Task: estimate the DFT (r2SCAN) result for cubic Laves phase YbCo₂.
Answer: permittivity at 633 nm (ε1) -11 and permittivity at 633 nm (ε2) 27